Simulation summary

## a bilayer of α-In2Se3 (fourfold side down) on α-In2Se3 (fourfold side up) midway between AcBbA BcCaB and AcBbA CaAbC stacking, under a vertical pressure of 1 GPa, sites lettered from the bottom, anions in capitals
HSE06-D3(BJ) on r²SCAN+rVV10 geometries results
remark: not checked against measurements; a layer's own planes slip at some shifts, so it may keep its form only by symmetry; sensitive to the layer spacing, which this method didn't relax
energy (enthalpy) relative to AcBbA BcCaB stacking: 42.14 meV per unit cell